Calculated properties

Ni4AlB4 [Immm] / r2SCAN / volume 8.6 Å^3/atom
YZrSb [I4/mmm] / r2SCAN+rVV10 / volume 25.2 Å^3/atom
Y3SnC [Pm-3m] / r2SCAN+rVV10 / volume 23.1 Å^3/atom
MgIn2Cl4 [Fd-3m] / r2SCAN / volume 31.6 Å^3/atom